polar o-phase HfO$_{2}$ with Zr replacing 50% of the cations plane by plane, in adjacent cation planes normal to its a axis, homogeneous switching via polar/spacer layer exchange, stress-free Hf$_{16}$Zr$_{16}$O$_{64}$ cell / r2SCAN+rVV10 (remark: another path to the same state is lower) / transition-state cell volume normalised by the number of cation sites 35.78 Å^3 / calculated electronic band gap (at the transition state) 5.1 eV
wurtzite GaN alloyed with Zn and Si at 8.33% and 8.33% of the cation sites, respectively, (0001) monodomain film, in-plane biaxial strain +2%, a single quasi-random Ga$_{40}$Zn$_{4}$Si$_{4}$N$_{48}$ configuration / r2SCAN+rVV10 (remark: not checked against measurements) / elastic modulus C11 323 GPa / elastic modulus C12 105 GPa / elastic modulus C13 92 GPa / elastic modulus C33 354 GPa / elastic modulus C44 98 GPa
MoCp2 adsorbed on Si-terminated Mo3Si(110) / rev-vdW-DF2 / net Bader charge of the adsorbate -0.47 e / work function shift on adsorption at 1 adsorbate per 2.03 nm² -0.70 eV / highest-frequency harmonic mode of the adsorbate 3149 cm-1
aqueous conversion of [Sr(NH3)(OH)(H2O)5]⁺ (pentagonal bipyramidal, singlet) to [Sr(NH3)(OH)(H2O)6]⁺ (square antiprismatic, singlet), stoichiometry completed with H₂O(l) / ωB97M-V/SMD//B3LYP-D4 with 12 explicit outer waters and a learned potential's vibrations (remark: not checked against measurements; unsure by about 10 kJ/mol) / standard Gibbs energy difference (products − reactants) at 25 °C 6.0 kJ/mol
gas-phase dissociative electron attachment e⁻ + SbEtCl2 → SbEtCl + Cl⁻ / CCSD(T)//ωB97X-D3(BJ) (remark: not checked against measurements) / thermodynamic threshold energy at 0 K -0.07 eV
interstitial F in amorphous In-Ga-Zn oxide (In:Ga:Zn = 4:2:3), Fermi level at the conduction band minimum, against ½F2 / DD-PBE0 (remark: a learned potential made the glass; not checked against measurements) / formation energy standard deviation among defect sites, charge -1 0.49 eV
bare, unpassivated NiSi(010) (space group No. 62, Pnma setting, b shortest), Br atom (in Br3Si; bonded to Si; one of 2 alike) of reacted SiBr4 (split into Br3Si (on Ni and Si) and Br (on Si)), surface concentration Γ = 0.89 nm⁻² / RPBE ΔSCF on r2SCAN+rVV10 geometries (remark: its lab check passed, but had no case like this; the thin slab distorts; the surface is metastable, as it has a lower form; other products may be lower) / Br 3d5/2 BE (vs. E$_{F}$, one-point calibration to experiment) 69.70 eV
CH$_{3}$CHCH$_{2}$(ads) → CH$_{2}$CHCH$_{2}$(ads) + H(ads) on RhAl(110) with mixed Al/Rh termination / rev-vdW-DF2 (remark: this method missed its lab check) / E$_{TS}$ − E$_{IS}$, with the adsorbed reactant as initial state 0.67 eV / transition-state energy referenced to the vapor-phase reactant -0.36 eV